At the r2SCAN+rVV10 and r2SCAN level, Al1 Cu1 Se4 Sn1 in I-4 shows a polaron mass for holes of 0.90 m₀.
According to r2SCAN, Co4 Cu1 Ga1 S8 in F-43m has a polaron mass for holes of 4.7 m₀.
At the r2SCAN level, chalcopyrite ZnGeP2 in I-42d shows a polaron mass for holes of 0.39 m₀.
At the r2SCAN level, Bi2 Br1 O4 Tb1 in P4/mmm shows a polaron mass for holes of 1.9 m₀.
According to r2SCAN, Ag2 Cd1 Ga2 S8 Zn3 in P1 has a polaron mass for holes of 1.5 m₀.
At the r2SCAN+rVV10 and r2SCAN level, C₆H₁₂FeN₈O₈ in P-1 shows a polaron mass for holes of 9.7 m₀.
At the r2SCAN level, K2NiF4-type dicalcium germanate shows a polaron mass for holes of 4.7 m₀.
At the r2SCAN+rVV10 and r2SCAN level, LISe in Pna2₁ shows a polaron mass for holes of 1.5 m₀.
At the r2SCAN+rVV10 and r2SCAN level, CsCl-type thallous iodide in Pm-3m shows a polaron mass for holes of 1.7 m₀.
According to r2SCAN, Na1 Nb1 S6 in Cc has a polaron mass for holes of 5.1 m₀.
At the r2SCAN level, As1 Ca1 P1 Sr1 Zn1 in Cmc2₁ shows a polaron mass for holes of 0.57 m₀.
According to r2SCAN, Ca1 O6 Sn1 Ti2 in Amm2 has a polaron mass for holes of 2.5 m₀.